{"compound": "Si(100)-(2×1) slab fully H-capped at the dimers, one H per dimer atom", "system": "etch step (*Si)2Si(OH)2 + H2O(g) → (*Si)Si(OH)3 + *SiH (H2O breaking the Si-Si back bond; once the site has reacted with 1 H2O), cell area 1.18 nm²", "method": "transition-state theory on ωB97M-V//r2SCAN+rVV10", "remark": "r2SCAN+rVV10 missed its lab check on barriers", "log10 of the rate per empty site in s⁻¹ for gas-phase reactant at 1 Torr crossing the barrier at 25 °C": -15.2, "log10 of the rate per empty site in s⁻¹ for gas-phase reactant at 1 Torr crossing the barrier at 250 °C": -8.0, "log10 of the rate per empty site in s⁻¹ for gas-phase reactant at 1 Torr crossing the barrier at 600 °C": -4.1, "log10 k_ads→TS (s⁻¹) at 25 °C, adsorbed state as reactant": -11.5, "log10 k_ads→TS (s⁻¹) at 250 °C, adsorbed state as reactant": -1.6, "log10 k_ads→TS (s⁻¹) at 600 °C, adsorbed state as reactant": 3.7}
{"compound": "Cl-passivated Ge(110)", "system": "reaction GeH4(g) + Cl* → GeH3* + HCl(g) (exchange with a surface group; the two bonds swap partners) at a surface Ge atom, surface supercell of 1.36 nm²", "method": "transition-state theory on HSE06-D3(BJ)//r2SCAN+rVV10", "remark": "not checked against measurements; includes the strain of a crowded layer", "base-10 logarithm of the per-site rate (s⁻¹, per free site) of barrier crossing from the gas at 1 Torr and 300 °C": -17.5, "base-10 logarithm of the per-site rate (s⁻¹, per free site) of barrier crossing from the gas at 1 Torr and 400 °C": -14.5, "base-10 logarithm of the per-site rate (s⁻¹, per free site) of barrier crossing from the gas at 1 Torr and 500 °C": -12.2, "log10 k_ads→TS (k in s⁻¹) at 300 °C": -10.4}